First-principles data

crystal	space group	system	theory	remark	result
BiYLaTe	R3m	Se(Te), site fraction 1/7	DFT-LDA	-	substitutional energy -0.6 eV
LiBaBi	P4/nmm	neutral Li vacancy, 24-atom cell, from the pure elements	HSE06 hybrid DFT	-	defect formation energy 1.6 eV
AlFe2Cr	P4/mmm	W(Cr), site fraction 1/8	r2SCAN meta-GGA	doubtful: the cells may be in different spin or electronic states, so their differences needn't come from the stated change	density of electronic states g(E) within roughly 0.4 eV on either side of the Fermi level 0.694 states/eV per atom; spin polarization near the Fermi level 32.89 %; net spin magnetisation per cell 8.777 μ_B; maximum local spin moment 1.399 μ_B
Cu2AuY3Mg3(10-10) slab	P-62m	6.4 Å slab	HSE12	-	workfunction 2.9 eV
LaCu2SnSb	P4/nmm	(110) surface, 8.8 Å film	DFT (PBEsol)	doubtful: the cells may differ in a second way, such as a distortion that only some of them made, so their differences needn't come from the stated change	workfunction 3.9 eV
Ni2SnSb	-	(010) film, about 10 Å thick (on the ordered crystal's own axes)	DFT (PBEsol)	-	cell length a 5.016 Å; length of lattice vector b 7.884 Å; mean NN distance 2.523 Å; geometric thickness (center to center of the outermost atoms) 8.856 Å
Sc6Te3SeS2(010) slab	C2/m	5.8 Å slab	r2SCAN meta-GGA	-	mean NN distance 2.669 Å; distance between the top and bottom atomic planes of the slab 4.441 Å; minimum interatomic distance 2.537 Å
LaRh6Sn4	P-6m2	Pt substituting for Rh (12-fold site), 1 in 18	r2SCAN meta-GGA	-	density of electronic states g(E) within roughly 0.4 eV on either side of the Fermi level 0.451 states/eV per atom
Zr3S2Te4	P3m1	-	HSE06+D3(BJ)	doubtful	density of electronic states g(E) within roughly 0.4 eV on either side of the Fermi level 0.149 states/eV per atom
ordered Ba0.5Sr0.5Ga3Al0.25In0.75	I4mm	-	PET-OMat-S (machine-learned potential)	-	VRH shear modulus G 14.98 GPa; Young's modulus E in the Hill approximation 40.29 GPa; highest Gamma-point phonon wavenumber of the calculated cell 303.4 cm⁻¹; energy of mixing ΔE_mix (reference states: BaSrGa6Al2 and BaSrGa6In2, both in space group P4mm) -0.592 meV/atom; ν_VRH 0.345; vL (polycrystal) 3.339 km/s
AlAg3Ba4	Pmm2	-	PET-OMat-S (machine-learned potential)	-	Debye temperature ΘD from the average sound velocity 130.6 K
Cu7Ag3(110) slab	P4mm	3.9 Å slab	MEAM (force field)	-	surface energy σ 1.1 J/m²
BiCoNb3	P21/m	-	DFT (PBEsol)	-	density of electronic states g(E) within roughly 0.4 eV on either side of the Fermi level 0.794 states/eV per atom; VRH shear modulus G 56.33 GPa; Young's modulus E in the Hill approximation 149.8 GPa; ν_VRH 0.330; vL (polycrystal) 4.704 km/s; polycrystalline shear wave velocity 2.372 km/s
Al4Pt2RhRu	P4mm	-	HSE06 hybrid DFT	doubtful: it includes the strain energy of another functional's geometry	ΔHf -1.2 eV atom⁻¹
Ga7P4Sb3	Cm	neutral V(Sb) (site 2 of 3), 42-atom simulation cell, with respect to the elemental phases	r2SCAN+rVV10	doubtful: it includes the strain energy of another functional's geometry	defect formation energy 2.6 eV
PdRh2(100) slab	I4/mmm	8.1 Å slab	WC	doubtful: it includes the strain energy of another functional's geometry	surface energy σ 2.5 J/m²
Mg2Cd3ZnSe6	Cm	neutral Mg vacancy (site 1 of 2), 36-atom cell	SCAN+rVV10	doubtful: the moment doesn't fit the electron count, so bands are partly filled on this k-mesh	net spin magnetisation per cell 1.739 μ_B; maximum local spin moment 0.250 μ_B
MoTi4C5	R-3m	W(Ti) (site 1 of 2), site fraction 1/16	r2SCAN+SOC	-	substitutional energy 1.5 eV
Ni3Pt2Fe2(100) slab	C2/m	4.1 Å slab	r2SCAN meta-GGA	doubtful: it includes the strain energy of another functional's geometry	surface energy σ 2.3 J/m²
NiRb2Cl5	I4mm	S(Cl) (site 2 of 2), site fraction 1/20	HSE06 hybrid DFT	-	cell length a 7.166 Å; unit-cell parameter c 9.690 Å; d_avg (doped site to nearest atom) 2.128 Å; ΔV/V (per-atom volumes) 0.514 %
Al6Cu3Mn(11-20) slab	P3m1	4.1 Å slab	r2SCAN meta-GGA	-	magnetic moment per atom 0.4 μ_B/atom
CaMgP	I4/mmm	(100) surface, 6.1 Å film	DFT-LDA	-	surface energy σ 1.1 J/m²
CoMgLi2F6	R3	Zn(Li) (6-fold site), site fraction 1/8	MS0	-	net spin magnetisation per cell 11 μ_B; maximum local spin moment 2.685 μ_B
BaCa3Al8	Cm	-	DFT-LDA	-	density of electronic states g(E) within roughly 0.4 eV on either side of the Fermi level 0.524 states/eV per atom